First-principles data

According to r2SCAN meta-GGA, YHf3N5 (space group Cmcm) has a ρ of 10.22 g/cm^3, a formation energy ΔEcp relative to the most competing phases of -42 meV/atom and a cohesive energy of 7.23 eV atom⁻¹. According to r2SCAN meta-GGA, Rh₄ZnAl₃ (space group Im-3m) has a bulk elastic modulus of 213 GPa. At the r2SCAN meta-GGA level, HfTaCP (space group R3m) shows a bulk elastic modulus of 224 GPa. According to r2SCAN meta-GGA, the (3 1 -1) face of MgIn₄Se₇ (space group C2) has a surface formation energy of 0.5 J/m². At the r2SCAN meta-GGA level, Na2SnGeS3 (space group Cm) shows a mean atomic volume of 24 Å^3/atom. At the HSE06 hybrid DFT level, CsRbGa₂TaO₅(AsO₄) (space group Pm) shows a phonon thermal conductivity along a at 300 K from the BTE with HSE06 force constants of 0.75 W/(m K), a κL along b at 300 K (BTE, HSE06) of 0.98 W/(m K), a lattice thermal cond. κ_latt ∥ c (T = 300 K, HSE06, Boltzmann eq.) of 0.75 W/(m K), a thermal-conductivity-weighted median phonon mean free path at 300 K from HSE06 BTE calculations of 7.6 nm, a HSE06-BTE average κ_lat at 300 K with no isotope scattering of 0.83 W/(m K) and a Γ_4ph/Γ_total of heat-carrying modes (300 K, BTE, HSE06) of 25.8 %. At the r2SCAN meta-GGA level, MnCuSi₂P₄ (space group I-4) shows a calculated bandgap of 0.0 eV. At the phonons at Γ and the response to a field (r2SCAN+rVV10) level, Ba2CeThAs4 (space group Imma) (temperature: 600, bands: hse06, carriers: holes, doping: 19) shows a low-frequency dielectric constant used as input to AMSET of 30.5 and an effective polar phonon frequency in energy units of 23 meV.